DFT results

potassium lanthanum fluoride (P4/mmm, tetragonal)
functional: DFT-r2SCAN
density ρ: 4.08 g/cc
energy above the convex hull of competing phases: 19 meV per atom

Pd/Pd(100) (T = 440 K, F = 0.5 ML/s)
functional: VASP (PBE)
terrace diffusion barrier: 0.737 eV
migration barrier over a descending step: 0.901 eV
log₁₀(N_isl/cm⁻²): 12.69
uncovered seed fraction at 1 ML: 30.3 %
share of atoms swapped into the seed layer: 0.0 %

LiLa2Ir (Fm-3m, cubic)
functional: DFT-PBE
net magnetic moment μ: 0.00 μ_B/atom

Co15Ni8B6 (Fm-3m, cubic)
functional: DFT-r2SCAN
maximum local moment m_max: 2.24 μ_B
magnetization: 1.09 T
abs((N_↑ − N_↓)/(N_↑ + N_↓)) at EF: 36 %
energy change from FM to the most stable non-FM ordering: 33 meV per magnetic atom